SevenNet-l3i5 (machine-learned potential) run on monoclinic K2SbNbO6 in Pm, monoclinic (remark: without LO-TO splitting) finished: maximum zone-center phonon frequency (no LO-TO splitting) = 751 cm-1
LDA run on tetragonal InGaN2 in P-4m2, tetragonal, +1% biaxial strain in the (001) plane, other dimensions held (remark: without LO-TO splitting) finished: maximum zone-center phonon frequency (no LO-TO splitting) = 608 cm-1